formula & case & functional & remark & result \\
\hline
aqueous Ta–N bond cleavage by H$_2$O$_2$ (O–O bond intact) in the TaO(OH)$_2$-NHTaO(OH)$_2$ cluster model of an oxidized tantalum nitride surface & 3 additional explicit waters, etchant concentration 1 mol/L, via initial coordination of the entering group to the metal & LC-ωPBE-D3(BJ)/SMD//B3LYP-D4 & this method missed its lab check; the change with temperature is unreliable; the metal has fewer neighbors than in many solids, so may react far more easily than its film; the metal may hold too few waters; ωB97M-V's barriers on metals are below measured ones; forms with a further bridge, which can be much lower, were left out & log₁₀(k$_{TST}$/s⁻¹) per bond (80 °C, [etchant] = 1 M) 6.3 \\
the aqueous cleavage of the Nb-O bond of NbO(OH)2-ONbO(OH)2 (a cluster model of Nb2O5) by H2O2 (keeping its O-O bond) & 3 further explicit waters, etchant at 1 mol/L, a path on which the metal first binds the new group & ωB97M-V/C-PCM//B3LYP-D4 & this method missed its lab check; the change with temperature is unreliable; another path, with a much lower barrier, may be taken instead; rough, as its top isn't a saddle; the metal has fewer neighbors than in many solids, so may react far more easily than its film; the metal may hold too few waters; ωB97M-V's barriers on metals are below measured ones; forms with a further bridge, which can be much lower, were left out & log₁₀(k$_{TST}$/s⁻¹) per bond (80 °C, [etchant] = 1 M) 6.2 \\
F⁻ attack with NH$_4$⁺ on the Ge-Ge bond of GeH(GeH$_3$)$_2$-GeH$_3$ in aqueous solution (germanium cluster model) & explicit solvation by 3 extra waters, 1 molar etchant in preassociated form, direct channel, not via an adduct & PBE0-D3(BJ)/SMD//B3LYP-D4 & this method missed its lab check; the change with temperature is unreliable; ωB97M-V's barriers for Ge and SiGe are far above those from measured etch rates & common logarithm of the transition-state theory (TST) rate per bond per second with 1 molar pre-associated etchant at 80 °C -12.7 \\
breaking of the silicon-silicon bond in Si(SiH$_3$)(OH)$_2$-SiH$_3$ (a molecular model of silicon) by HF under aqueous conditions & 4 additional explicit H₂O, etchant at 1 mol L⁻¹, associative reaction path & LC-ωPBE-D3(BJ)/SMD//B3LYP-D4 & this method missed its lab check; the change with temperature is unreliable & log₁₀(k$_{TST}$/s⁻¹) per bond (80 °C, [etchant] = 1 M) -2.1 \\
aqueous oxidation of the Si-C bond in Si(OH)F$_2$-CH$_2$SiH$_3$, a cluster model of SiC or SiCO, by H$_2$O$_2$ & 1 M etchant, +3 explicit H2O, multi-step oxidation & ωB97M-V/C-PCM//B3LYP-D4 & this method missed its lab check; the change with temperature is unreliable; probably too high, as this functional overestimates saddles with a long O-O bond & log₁₀(k$_{TST}$/s⁻¹) per bond (80 °C, [etchant] = 1 M) -8.5 \\
H2O, assisted by H$_3$PO$_4$, cleaving the Si-Si bond of SiH$_2$-Si in water on an edge of a ten-atom silicon cluster capped with H modelling a (100) surface & direct reaction in 1 M etchant without forming an adduct, 3 extra explicit solvent waters & ωB97M-V/C-PCM//B3LYP-D4 & this method missed its lab check; the change with temperature is unreliable & log₁₀(k$_{TST}$/s⁻¹) per bond (80 °C, [etchant] = 1 M) -10.4; log₁₀(k$_{TST}$/s⁻¹) per bond (160 °C, [etchant] = 1 M) -8.0 \\
H$_3$PO$_4$ cleavage of the Si-O bond in Si(CH$_2$CH$_2$CF$_3$)(OH)$_2$-OSiH$_3$, a cluster model of a low-k film or silane monolayer, in aqueous solution & 3 additional explicit H₂O, etchant at 1 mol L⁻¹, associative reaction path & PBE0-D3(BJ)/SMD//B3LYP-D4 & this method missed its lab check; the change with temperature is unreliable; a lower path may exist & log₁₀(k$_{TST}$/s⁻¹) per bond (80 °C, [etchant] = 1 M) -0.5; log₁₀(k$_{TST}$/s⁻¹) per bond (160 °C, [etchant] = 1 M) -0.1 \\
breaking of Si-C in SiH-CH$_2$ at a Si$_4$(CH$_2$)$_6$ cage corner, with H on all other corners, by OH⁻ in water, as a cluster model of SiC & direct reaction in 1 M etchant without forming an adduct, 3 extra explicit solvent waters & r2SCAN-D4/SMD//B3LYP-D4 & this method missed its lab check; the change with temperature is unreliable & log₁₀(k$_{TST}$/s⁻¹) per bond (80 °C, [etchant] = 1 M) -8.3 \\